Computed values

Calculations on Br2PSbSr4 [I-4m2, No. 119] with PBEsol yield an aggregate compressional wave velocity VP of 3.609 km/s, a speed of sound (shear waves, polycrystal) of 2.110 km/s and a Debye temperature from elastic wave velocities of 217.6 K.
Calculations on ordered Al0.25In0.75OCl [Fmm2, No. 42] with LDA yield a harmonic mean of the directional hole effective masses of 1.473 m_e and an energy relative to the composition-weighted average of InOCl and AlOCl in their Pmmn forms of 28.23 meV/atom.
With HSE06, we obtain for Be3CdTe4 [P-43m] a calculated Eg of 2.7 eV.
With r2SCAN+D3(BJ)-ATM, we obtain for Al3GaN3P [Cm] (remark: doubtful) a harmonic mean of the directional hole effective masses of 0.415 m_e.
With PET-OMAD-S (machine-learned potential), we obtain for ordered AgTe0.5S0.5 [Cmc21, No. 36] (remark: without LO-TO splitting) a highest phonon wavenumber at q = 0 (without LO–TO splitting) of 269 cm⁻¹.
With WC, we obtain for ZrCu2Al [P63/mmc] (remark: doubtful: it includes the strain energy of another functional's geometry) a heat of formation of -0.4 eV/atom.
Calculations on MoPtRhW [Pmmm, No. 47] with PET-OMAD-S (machine-learned potential) yield an atomic volume of 15 Å3/atom.
With PET-MAD-S 1.6 (machine-learned potential), we obtain for BGa3P4 [Amm2, No. 38] an atomic volume of 18 Å3/atom.
Calculations on CdCuLa2Si2 [P-6m2, No. 187] with SCAN yield a density of states N(E) averaged over approximately EF ± 0.2 eV of 0.704 states/eV per atom.
Calculations on Au2PbSb2 [C2/m, No. 12] with AM05 yield a density of states N(E) averaged over approximately EF ± 0.4 eV of 0.491 states/eV per atom.
With HSE06, we obtain for CaPdAu [Imma] a density of states N(E) averaged over approximately EF ± 0.2 eV of 0.262 states/eV per atom.
Calculations on Au2Ba2Ge4SbSn [Amm2, No. 38] with HSE06 yield a heat of formation of -0.5 eV/atom.
Calculations on GeK2MgO4 [I-4, No. 82] with SevenNet-l3i5 (machine-learned potential) yield a C44 of 33.57 GPa, a ν (Hill average) of 0.306, an aggregate compressional wave velocity VP of 5.345 km/s, a speed of sound (shear waves, polycrystal) of 2.824 km/s and a Debye temperature from elastic wave velocities of 371.7 K.
With PBE0, we obtain for CdS3Zn2 [I-4m2, No. 119] (+0.75% biaxial strain parallel to (001)) a calculated min. direct gap of 3.436 eV.
Calculations on AgAuRb2Se2 [C2/m, No. 12] with PBE0 yield a calculated min. direct gap of 3.182 eV.
Calculations on ordered Sc0.25Ga0.5Al0.25N [Pmm2, No. 25] with RPA@r2SCAN yield a heat of formation of -1.1 eV/atom.